DFT results

Si vacancy (V_Si) near the interface of a coherent Si0.75Ge0.25 film on Si(001), in Si0.75Ge0.25, 3.4 Å from interface 1, bonded to 4 Si atoms by HSE06 (remark: one site in one model; this method missed its lab check) -> A_iso(29Si) of the atom with the highest spin population, q = -1 -471.0 MHz
N vacancy near the SiO2/Si3N4 interface, 6.2 Å from interface 2 in a-Si3N4, coordinated by 3 Si by HSE06 (remark: one site in one model; this method missed its lab check) -> A_iso(29Si) of the atom with the highest spin population, q = -4 -991.5 MHz
Si DB backed by three O atoms near the Si(110)/SiO2 interface, z = 4.3 Å into amorphous SiO2, with z = 0 at interface 2 by HSE06 (remark: one site in one model; this method missed its lab check) -> A_iso(29Si) of the atom with the highest spin population, q = 0 -1178.3 MHz
B on Si's site with added H near the interface of HfO2/SiO2 on Si0.75Ge0.25(001) strained to Si, 3.1 Å into the Si0.75Ge0.25 from interface 1, the upper (001) face of Si0.75Ge0.25 against SiO2 by HSE06 (remark: one site in one model; this method missed its lab check) -> A_iso(29Si) of the atom with the highest spin population, q = -1 -264.8 MHz
interstitial H near the interfaces of the HfO2/SiO2 stack on Si(110), 1.7 Å into the amorphous SiO2 from interface 4, the lower (110) face of Si against SiO2, bonded to 1 O at charge +1, bonded to 2 Hf at charge -1 by HSE06 (remark: one site in one model; the H stays a proton, with its electrons on the stack's own atoms; a charge may be bound only by the small cell; this method missed its lab check) -> A_iso(29Si) of the atom with the highest spin population, q = 0 -254.6 MHz
V_O defect in the vicinity of the polar-face 4H-SiC/nitrided SiO2 interface, interface 2: nitrided SiO2/4H-SiC(000-1), C face, depth into amorphous SiO2: 2.3 Å, site coordination: 2 Si by HSE06 (remark: one site in one model; this method missed its lab check) -> A_iso(29Si) of the atom with the highest spin population, q = +1 -887.1 MHz
Si vacancy near the Si4O5N2/Si(001) interface, 0.6 Å deep in the Si from interface 2, site with 2 O and 2 Si bonds by HSE06 (remark: one site in one model; the carrier is trapped on other atoms nearby; a charge may be bound only by the small cell; this method missed its lab check) -> A_iso(29Si) of the atom with the highest spin population, q = +1 -240.8 MHz
near-interface N vacancy in Si3N4/Si(001), 1.6 Å from interface 2 in a-Si3N4, coordinated by 3 Si by HSE06 (remark: one site in one model; this method missed its lab check) -> A_iso(29Si) of the atom with the highest spin population, q = 0 -1143.0 MHz